First-principles data

Task: estimate the LDA result for PdRuV6 (Pm-3).
Answer: enthalpy of formation -0.23 eV/atom

Q: What does RPA@r2SCAN give for Al2B4AsP5 (Cm)?
A: The enthalpy of formation is -0.31 eV/atom.

Q: What does r2SCAN give for TiScNO2 (I212121)?
A: The enthalpy of formation is -2.88 eV/atom.

Q: What does LDA give for ZrAu4S4 (I-42m)?
A: The enthalpy of formation is -0.37 eV/atom.

Task: estimate the LAK result for ReB3 (R-3m).
Answer: enthalpy of formation -0.11 eV/atom

Q: What does r2SCAN give for In2Ag2SeS3 (Pm)?
A: The enthalpy of formation is -0.50 eV/atom.

Q: What does LDA give for GeSb2SeTe3 (R3m)?
A: The enthalpy of formation is -0.13 eV/atom.

Task: estimate the r2SCAN result for Ag2SnH6 (Fm-3m).
Answer: enthalpy of formation 0.76 eV/atom

Q: What does vdW-DF-cx give for Y2B3C (Imm2) (remark: doubtful: it includes the strain energy of another functional's geometry)?
A: The enthalpy of formation is -0.62 eV/atom.

Q: What does SevenNet-0 (machine-learned potential) give for SnBaO3 (R-3c)?
A: The enthalpy of formation is -2.23 eV/atom.

Task: estimate the LDA result for GaMoTi2 (Fm-3m).
Answer: enthalpy of formation -0.39 eV/atom

Task: estimate the SevenNet-l3i5 (machine-learned potential) result for Hf2TaNb3N6 (R32).
Answer: enthalpy of formation -1.32 eV/atom